DFT results

Within r²SCAN, the (10-17) surface of CaGe(BO3)2 (space group R-3) is found to have a specific surface energy of 0.99 J/m2. The (110) surface of Cu2SiTe3 (space group Cc) was studied in r²SCAN, where its specific surface energy equals 0.38 J/m2. Dy$_2$Sn$_2$O$_7$ (331) (space group Fd$\bar{3}$m, cubic) was studied in r²SCAN (remark: may be polar), where its specific surface energy equals 1.58 J/m2. Cs$_2$HgTe (211) (space group Fm$\bar{3}$m, cubic) was studied in r2SCAN+rVV10 (remark: perhaps lowered by a distortion), where its specific surface energy equals 0.32 J/m2. Within r2SCAN+rVV10, Ca$_3$Ga$_2$P$_4$ (010) (space group C2/c, monoclinic) is found to have a specific surface energy of 0.83 J/m2. Within r2SCAN+rVV10, the (103) surface of Pd7InAs2 (space group I4/mmm) is found to have a specific surface energy of 1.40 J/m2. ordered Hf$_{0.25}$Zr$_{0.75}$O$_2$ (112) (space group I$\bar{4}$2m, tetragonal) was studied in r²SCAN, where its specific surface energy equals 1.31 J/m2. Within r²SCAN, the (100) surface of Ag8GeS6 (space group Pna21) is found to have a specific surface energy of 0.29 J/m2. TiTcB$_2$ (101) (space group Pnma, orthorhombic) was studied in r²SCAN, where its specific surface energy equals 2.76 J/m2. The (100) surface of Cu6TaNbS8 (space group P-4m2) was studied in r²SCAN, where its specific surface energy equals 0.65 J/m2. MnOs (001) (space group Pmma, orthorhombic) was studied in r²SCAN, where its specific surface energy equals 2.43 J/m2. Ba$_2$Si$_3$O$_8$ (101) (space group P2$_1$/c, monoclinic) was studied in r2SCAN+rVV10 (remark: perhaps lowered by a distortion), where its specific surface energy equals 1.13 J/m2. The (100) surface of BaLu2O4 (space group Pnma) was studied in r²SCAN, where its specific surface energy equals 0.99 J/m2. LaPd$_2$O$_4$ (110) (space group I4$_1$/a, tetragonal) was studied in r²SCAN, where its specific surface energy equals 1.41 J/m2. Within r²SCAN, Y$_3$Te$_2$ (01$\bar{1}$5) (space group R$\bar{3}$m, rhombohedral) is found to have a specific surface energy of 0.45 J/m2. The (110) surface of Mg3HgTe4 (space group P-43m) was studied in r²SCAN, where its specific surface energy equals 0.32 J/m2. UCo$_2$Ge$_2$ (103) (space group I4/mmm, tetragonal) was studied in r²SCAN, where its specific surface energy equals 1.36 J/m2. Within r²SCAN, orthorhombic YTiO$_3$ (121) is found to have a specific surface energy of 1.36 J/m2. Within r²SCAN, Nb$_5$AlSn$_2$ (411) (space group I4/mcm, tetragonal) is found to have a specific surface energy of 1.99 J/m2. Within r²SCAN, MnFe$_2$Co$_3$ (101) (space group P4/mmm, tetragonal) is found to have a specific surface energy of 2.78 J/m2. Li$_4$BaPd$_2$ (210) (space group P4$_2$/mnm, tetragonal) was studied in r²SCAN, where its specific surface energy equals 0.64 J/m2. Within r2SCAN+rVV10, SrY$_2$Se$_4$ (100) (space group Pnma, orthorhombic) is found to have a specific surface energy of 0.65 J/m2. Within r²SCAN, garnet-type La$_3$Sc$_2$Ga$_3$O$_{12}$ (211) (remark: may be polar) is found to have a specific surface energy of 1.57 J/m2. Ti$_2$V$_2$C$_3$ (001) (space group C2/m, monoclinic) was studied in r²SCAN, where its specific surface energy equals 2.54 J/m2. A (10$\bar{1}$3) slab of Al$_{2}$PrSi$_{2}$ (space group P$\bar{3}$m1) was studied in r2SCAN+rVV10, where its specific surface energy equals 1.06 J/m2. Within r²SCAN, Nb$_2$C (010) (space group Pbcn, orthorhombic) is found to have a specific surface energy of 3.06 J/m2. Within r²SCAN, CaAg$_2$Te$_2$ (0001) (space group P$\bar{3}$m1, trigonal) is found to have a specific surface energy of 0.34 J/m2. RuSn$_4$ (041) (space group Ccce, orthorhombic) was studied in PBEsol, where its specific surface energy equals 0.82 J/m2. Within r²SCAN, YAu$_6$Si$_2$ (102) (space group P4/mmm, tetragonal) is found to have a specific surface energy of 1.01 J/m2. Sr$_6$MgSn(BO$_3$)$_6$ (02$\bar{2}$1) (space group R$\bar{3}$, rhombohedral) was studied in r²SCAN, where its specific surface energy equals 1.00 J/m2. Within r2SCAN+rVV10, Hf$_2$ZrN$_4$ (131) (space group Cmcm, orthorhombic) is found to have a specific surface energy of 2.24 J/m2. ordered Hg$_{0.5}$Zn$_{0.5}$S (01$\bar{1}$8) (space group R3m, rhombohedral) was studied in r2SCAN+rVV10, where its specific surface energy equals 0.48 J/m2.